According to DFT (r2SCAN), SrYPuO6 (P-31c) has a distance between the nearest plutonium and oxygen atoms of 2.00 Å, a distance between the nearest yttrium and oxygen atoms of 2.26 Å and a distance between the nearest strontium and oxygen atoms of 2.56 Å.

According to DFT (r2SCAN), FeNiGa (P3m1, no. 156) has a L* of 76, an a* value of 1, a b* coordinate in CIELAB colour space of 6 and a C* of 6.

At the DFT (r2SCAN) level, Y₃AuGa₁₂ (P4/mmm, no. 123) shows a Ga–Ga nearest-neighbor distance of 2.79 Å, a distance between the nearest gold and gallium atoms of 2.84 Å and a distance between the nearest yttrium and gallium atoms of 2.96 Å.

According to DFT (r2SCAN), Sr₃Cu₄Sb₄ (Immm, no. 71) has a reflectance at 450 nm of 49 %, a reflectance at 550 nm of 47 %, a reflectance at 633 nm of 45 % and a reflectance at 650 nm of 44 %.